GGA-PBEsol predicts that Ba5SrS6 (C2/m, no. 12) has a directional harmonic mean hole mass ⟨1/mh*⟩⁻¹ of 0.548 m_e.
GGA-PBEsol gives the (110) surface of Ta5WRu4 (P4/mmm) (6.8 Å film) a calculated energy band gap of 0.0 eV.
BEEF-vdW predicts that Ti2Ru4Ni2Al3Si (I4mm, no. 107) (remark: doubtful: it includes the strain energy of another functional's geometry) has a ΔH_mix relative to TiRu2NiAl2 (P4mm) and TiRu2NiSi2 (P4mm) of -19.00 meV per atom.
PBEsol+DMFT gives Fe2Ni7(0001) surface (P-31m, no. 162) (12.0 Å thick) a max. long-lived d moment (PM state) of 2.306 μB and a max. d-shell μ_inst of 2.616 μB.
GGA-PBEsol gives Cs2SrZn2Se4 (C2/m, no. 12) a me* of 0.22 m_e.
PET-MAD-S 1.6 (machine-learned potential) gives Ta7In (Cmmm, no. 65) a ΔHf of 0.0 eV/atom.
r²SCAN gives Re substituting for In in In2S3 (R-3c) (1 in 12) a lattice parameter along the a axis of 6.581 angstrom, a c of 17.54 angstrom, a doped-site bond distance d_avg, averaged over the 6 nearest neighbours of 2.409 angstrom and a relative change in volume per atom of -1.670 %.
GGA-PBEsol predicts that a neutral F vacancy (next to 2 Bi, 8 F, 1 Hg and 1 Na) in NaHgBiF6 (P3) (27-atom cell) has a calculated width of the largest electronic gap close to EF of 1.863 eV and a calculated energy gap between occupied and unoccupied states of 0.247 eV.
TM predicts that a (10-10) film of Pd2Ga2Al (about 11 Å thick (on the ordered crystal's own axes), with Tl for the outermost Ga) has a density of electronic states g(E) within roughly 0.2 eV on either side of the Fermi level of 0.418 states/eV per atom.
HISS gives BaIn4Sb2 (C2/m, no. 12) a density of electronic states g(E) within roughly 0.4 eV on either side of the Fermi level of 0.236 states/eV per atom.
r2SCAN+D3(BJ)-ATM predicts that tellurium-site bismuth in K3NbSe2Te2 (Fmm2, no. 42) (sublattice concentration 1/8) (remark: doubtful) has a calculated width of the largest electronic gap close to EF of 0.620 eV.
optB88-vdW gives Ti2Pd2GaBi (I-42d) a me* of 0.84 m_e.
GGA-PBEsol gives Sc4NbCo5 (P4/mmm, no. 123) a vt (polycrystal) of 2.982 km/s and a θD^el of 406.7 K.
optB88-vdW gives Zr2TaRh (P4/mmm, no. 123) a density of electronic states g(E) within roughly 0.4 eV on either side of the Fermi level of 0.921 states/eV per atom.
BEEF-vdW gives a neutral vacant phosphorus site in sigma-Ni2P2O7 (P21/c, no. 14) (calculated in a cell of 44 atoms) (remark: not the ground state) a cell spin magnetic moment of 15 μB and a maximum local spin moment of 1.650 μB.
SOGGA gives Y6PdBi2 (P-62m, no. 189) a density of electronic states g(E) within roughly 0.2 eV on either side of the Fermi level of 1.502 states/eV per atom.